Simulation summary

compound; space group; functional; net moment [μB per atom]
hexagonal NaTaS₂; P6̄m2; DFT (r2SCAN); 0.00